Computed values

When Zr2PtCuAl4 in Amm2 is calculated with DFT (r2SCAN), the density ρ is 6.840 g cm⁻³, the average nearest-neighbor distance ⟨d_NN⟩ is 2.580 Å, the cell length a is 6.535 Å, the cell length b is 4.138 Å, the lattice parameter c is 9.857 Å and the average Zr-site bond length (13 nearest neighbors) is 3.035 Å.
As measured, CsN3 (I4/mcm) has a density of 3.5 g/cm³ (approximate). When tetragonal CsN3 in P4/mmm, #123 is calculated with hybrid DFT (HSE06), the density ρ is 3.100 g cm⁻³, the average nearest-neighbor distance ⟨d_NN⟩ is 1.712 Å, the cell length a is 4.050 Å, the lattice parameter c is 5.712 Å and the average Cs-site bond length (8 nearest neighbors) is 3.320 Å.
We ran hybrid DFT (HSE06) on cubic BiSr3Br3 in Pm-3m, #221 and found that its density ρ is 4.325 g cm⁻³, its average nearest-neighbor distance ⟨d_NN⟩ is 3.244 Å, its cell length a is 6.489 Å and its average Bi-site bond length (6 nearest neighbors) is 3.244 Å.
We ran DFT (r2SCAN) on tetragonal BaCsAs in P4/nmm, #129 and found that its density ρ is 4.107 g cm⁻³, its average nearest-neighbor distance ⟨d_NN⟩ is 3.500 Å, its cell length a is 5.796 Å, its lattice parameter c is 8.307 Å and its average As-site bond length (4 nearest neighbors) is 3.335 Å.
When rhombohedral Al4CuSi in R-3m, #166 is calculated with DFT (r2SCAN), the density ρ is 3.304 g cm⁻³, the average nearest-neighbor distance ⟨d_NN⟩ is 2.469 Å, the cell length a is 4.190 Å, the lattice parameter c is 19.79 Å and the average Cu-site bond length (8 nearest neighbors) is 2.486 Å.
When monoclinic ordered Ru5Si0.5Ge0.5 in C2/m, #12 is calculated with DFT (r2SCAN), the density ρ is 11.31 g cm⁻³, the average nearest-neighbor distance ⟨d_NN⟩ is 2.600 Å, the cell length a is 7.519 Å, the cell length b is 7.527 Å, the lattice parameter c is 6.055 Å and the ∠(a, c) of the conventional cell is 107.8 deg.
We ran DFT (r2SCAN) on NbMnFeSn in F-43m and found that its density ρ is 9.410 g cm⁻³, its average nearest-neighbor distance ⟨d_NN⟩ is 2.644 Å, its cell length a is 6.105 Å and its average Nb-site bond length (8 nearest neighbors) is 2.644 Å.
When tetragonal Ga2CuAsSe2 in I-4m2, #119 is calculated with DFT (r2SCAN), the density ρ is 5.445 g cm⁻³, the average nearest-neighbor distance ⟨d_NN⟩ is 2.419 Å, the cell length a is 3.966 Å, the lattice parameter c is 16.90 Å and the average Se-site bond length (4 nearest neighbors) is 2.431 Å.
We ran DFT (r2SCAN) on orthorhombic PtLaCa in Cmcm, #63 and found that its density ρ is 6.587 g cm⁻³, its average nearest-neighbor distance ⟨d_NN⟩ is 3.002 Å, its cell length a is 4.001 Å, its cell length b is 21.50 Å, its lattice parameter c is 4.384 Å and its average Pt-site bond length (9 nearest neighbors) is 3.082 Å.
We ran DFT (r2SCAN) on BaPdO3 in P63/mmc and found that its density ρ is 6.541 g cm⁻³, its average nearest-neighbor distance ⟨d_NN⟩ is 2.182 Å, its cell length a is 5.704 Å, its lattice parameter c is 5.257 Å and its smallest separation between any palladium atom and another atom is 2.013 Å.
We ran DFT (PBEsol) on tetragonal LiNaK2Te2 in P-4m2, #115 and found that its density ρ is 3.154 g cm⁻³, its average nearest-neighbor distance ⟨d_NN⟩ is 3.168 Å, its cell length a is 4.900 Å, its lattice parameter c is 7.967 Å and its average K-site bond length (9 nearest neighbors) is 3.626 Å.
When rhombohedral AlPt2La in R-3m, #166 is calculated with DFT (r2SCAN), the density ρ is 11.04 g cm⁻³, the average nearest-neighbor distance ⟨d_NN⟩ is 2.723 Å, the cell length a is 4.318 Å, the lattice parameter c is 15.54 Å and the average Pt-site bond length (10 nearest neighbors) is 2.892 Å.